Calculated properties

Crystal & System & Functional & Remark & Transition-state energy relative to the gas-phase reactant [eV] \\
\hline
H transfer from Co(acac)2* to the Co(0001) surface to give Co(CH$_3$C(O)CHC(CH$_2$)O)(acac)* + H* & acac: acetylacetonate & RPBE//rev-vdW-DF2 & it probably has a faster way to split & 1.86 \\
dissociation of adsorbed SiH$_2$Cl$_2$ into adsorbed SiHCl$_2$ and H on Co/Si-terminated CoSi(100) with 20.5 preadsorbed Co atoms per nm² & 1.17 nm² cell & rev-vdW-DF2 & this method missed its lab check on clean surfaces' barriers; the saddle is mainly another motion than the bond's breaking; further bonds break past the saddle & -0.59 \\
CH$_3$OH* dissociation to CH$_2$OH* and H* on the PhEt-covered Mo(110) surface (1.7 PhEt/nm²) & 1.75 nm² cell, PhEt: ethylbenzene & RPBE//rev-vdW-DF2 & the search may have missed a lower arrangement of the layer; any barrier to entering the layer is left out & 1.02 \\
MoCl$_5$* → MoCl$_4$* + Cl* on Mo-precovered, Si-terminated tetragonal MoSi$_2$(112) (19.4 Mo/nm²) & 1.24 nm² cell & optB88-vdW//rev-vdW-DF2 & the same calculation in rev-vdW-DF2 missed its lab check on clean surfaces' barriers; the saddle has no imaginary mode on a rigid slab; further bonds break past the saddle & -8.04 \\
reaction Ir(EtCp)(chd)* → Ir(cyclo[CH2CHCHCHCHCH])(EtCp)* + H* on Ir(111) precovered with 7.4 O per nm² & 1.61 nm² cell, chd: 1,3-cyclohexadiene & RPBE//rev-vdW-DF2 & any barrier to entering the layer is left out & 0.86 \\
the reaction N2H4* → NH2NH* + H* on Rh(111) precovered with 3.0 CH2CHCH2 per nm² & 1.01 nm² cell & RPBE//rev-vdW-DF2 & any barrier to entering the layer is left out & 0.96 \\
the reaction SiH2Cl2* → SiHCl2* + H* on Si-terminated PtSi(011) (axes b < a < c) & - & RPBE//rev-vdW-DF2 & - & 0.56 \\
F atom transfer from adsorbed SiF$_3$CH$_3$ to the Si-terminated NiSi$_2$(111) surface, leaving SiF$_2$CH$_3$* & - & RPBE//rev-vdW-DF2 & - & 1.60 \\